Computed values

Within SevenNet-l3i5 (machine-learned potential), LaCoZn [P-62m] (remark: without LO-TO splitting) is found to have a top zone-centre optical mode of 229 cm⁻¹. Sc2PtSn [P4/mmm] was studied in DFT (PBEsol) (remark: without LO-TO splitting), where its top zone-centre optical mode equals 245 cm⁻¹. MgZrIrIn [F-43m] was studied in MACE-MPA-0 (machine-learned potential) (remark: without LO-TO splitting), where its top zone-centre optical mode equals 290 cm⁻¹. MgHf5Ir6 [Immm] was studied in PET-OMat-S (machine-learned potential) (remark: without LO-TO splitting), where its top zone-centre optical mode equals 293 cm⁻¹. Within PET-OMat-S (machine-learned potential), Sr5Zn2 [C2/c] (remark: without LO-TO splitting) is found to have a top zone-centre optical mode of 116 cm⁻¹. Within SevenNet-0 (machine-learned potential), TiVFeCo [F-43m] (remark: without LO-TO splitting) is found to have a top zone-centre optical mode of 207 cm⁻¹. Within PET-MAD-S 1.6 (machine-learned potential), CaPdGe [P21/c] (remark: without LO-TO splitting) is found to have a top zone-centre optical mode of 232 cm⁻¹. Within DFT (PBEsol), ScZrRuCo [P4mm] (remark: without LO-TO splitting) is found to have a top zone-centre optical mode of 306 cm⁻¹. Within PET-OMat-S (machine-learned potential), Hf4CuGa [P4/mcc] (remark: without LO-TO splitting) is found to have a top zone-centre optical mode of 239 cm⁻¹. Bi2Sb4SeTe8 [Cm] was studied in PET-OMat-S+D3(BJ) (machine-learned potential) (remark: without LO-TO splitting), where its top zone-centre optical mode equals 161 cm⁻¹. BaIn4Ge2 [P4_2/mnm] was studied in DFT (PBEsol) (remark: without LO-TO splitting), where its top zone-centre optical mode equals 156 cm⁻¹. Within MACE-MPA-0 (machine-learned potential), Co2PtSi2 [P4/mbm] (remark: without LO-TO splitting) is found to have a top zone-centre optical mode of 391 cm⁻¹. CaPtAl2 [R3m] was studied in DFT (PBEsol) (remark: without LO-TO splitting), where its top zone-centre optical mode equals 356 cm⁻¹. Au5Ag2 [C2/c] was studied in DFT (PBEsol) (remark: without LO-TO splitting), where its top zone-centre optical mode equals 160 cm⁻¹. Ti2CoNiSi2 [Pmc21] was studied in DFT (PBEsol) (remark: without LO-TO splitting), where its top zone-centre optical mode equals 445 cm⁻¹. Within PET-OMat-S (machine-learned potential), Ca3Ag3As2Sb [P-62m] (remark: without LO-TO splitting) is found to have a top zone-centre optical mode of 218 cm⁻¹. Sc3NiZn2 [Cmmm] was studied in DFT (PBEsol) (remark: without LO-TO splitting), where its top zone-centre optical mode equals 257 cm⁻¹. NaLiSeO4 [I-4] was studied in SevenNet-0 (machine-learned potential) (remark: without LO-TO splitting), where its top zone-centre optical mode equals 812 cm⁻¹. Ti2STe3 [Pm] was studied in rVV10 (remark: without LO-TO splitting), where its top zone-centre optical mode equals 310 cm⁻¹. Within DFT (PBEsol), Ti2NiAu [P4mm] (remark: without LO-TO splitting) is found to have a top zone-centre optical mode of 301 cm⁻¹. Within MACE-MPA-0+D3(BJ) (machine-learned potential), barium metaniobate [Pbam] (remark: without LO-TO splitting) is found to have a top zone-centre optical mode of 826 cm⁻¹. La3CoAl3Si2 [P-62m] was studied in PET-OMat-S (machine-learned potential) (remark: without LO-TO splitting), where its top zone-centre optical mode equals 294 cm⁻¹. Within SevenNet-0 (machine-learned potential), AlSn4 [Ccce] (remark: doubtful: it relaxed to a cell whose proportions differ from the given one's by over 8%; without LO-TO splitting) is found to have a top zone-centre optical mode of 196 cm⁻¹. HgAsP [R3m] was studied in r2SCAN meta-GGA (remark: without LO-TO splitting), where its top zone-centre optical mode equals 427 cm⁻¹. Within DFT (PBEsol), Au2Ag3Zn6 [C2/m] (remark: without LO-TO splitting) is found to have a top zone-centre optical mode of 218 cm⁻¹. Within DFT (PBEsol), FePd2Cu [I4/mmm] (remark: without LO-TO splitting) is found to have a top zone-centre optical mode of 239 cm⁻¹. Within MACE-MPA-0 (machine-learned potential), La3Ru2Cu4 [C2/m] (remark: without LO-TO splitting) is found to have a top zone-centre optical mode of 217 cm⁻¹. Within DFT (PBEsol), Ta2Nb5 [R-3m] (remark: without LO-TO splitting) is found to have a top zone-centre optical mode of 206 cm⁻¹. LaPtPdIn [P-6m2] was studied in DFT (PBEsol) (remark: without LO-TO splitting), where its top zone-centre optical mode equals 169 cm⁻¹. Within DFT (PBEsol), Rb2TiF5 [Immm] (remark: without LO-TO splitting) is found to have a top zone-centre optical mode of 494 cm⁻¹. InSbTe4 [C2/m] was studied in DFT (PBEsol) (remark: without LO-TO splitting), where its top zone-centre optical mode equals 142 cm⁻¹. Within DFT (PBEsol), MnCo5 [P4/mmm] (remark: doubtful; without LO-TO splitting) is found to have a top zone-centre optical mode of 271 cm⁻¹.